- orthorhombic ordered Hg0.25Cd0.75O (Pmn21, No. 31), holes in the valence band: r²SCAN+SOC (remark: The undoped crystal's own electrons and holes change the coefficient by 10 μV/K or more up to 10²⁰ per cm³ at 300 K, up to 10²⁰ at 600 K and up to 10²¹ at 900 K, and the second set's often at heavier doping and lower temperature too. Those values, of which some even have their sign reversed, hang on the gap, and on giving electrons and holes the same relaxation time. r2SCAN usually makes a gap too narrow. HSE06 gives these bands a gap of 0.56 eV) maximum PF/τ at 300 K 9.6 ×10¹⁰ W/(m K² s), maximum PF/τ at 600 K 25 ×10¹⁰ W/(m K² s), maximum PF/τ at 900 K 32 ×10¹⁰ W/(m K² s)
- Mg2ScNbN4 (P2/m), electrons: HSE06+SOC maximum PF/τ at 300 K 3.3 ×10¹⁰ W/(m K² s), maximum PF/τ at 600 K 11 ×10¹⁰ W/(m K² s), maximum PF/τ at 900 K 23 ×10¹⁰ W/(m K² s)
- AgPb2Br5 (C2/c), holes: r²SCAN+SOC maximum PF/τ at 300 K 7.0 ×10¹⁰ W/(m K² s), maximum PF/τ at 600 K 13 ×10¹⁰ W/(m K² s), maximum PF/τ at 900 K 17 ×10¹⁰ W/(m K² s)
- SrMg(SO4)2 (R-3), holes: r²SCAN+SOC (remark: The holes are so heavy that they may hop rather than move in bands, which the calculation assumes) maximum PF/τ at 300 K 18 ×10¹⁰ W/(m K² s), maximum PF/τ at 600 K 23 ×10¹⁰ W/(m K² s), maximum PF/τ at 900 K 22 ×10¹⁰ W/(m K² s)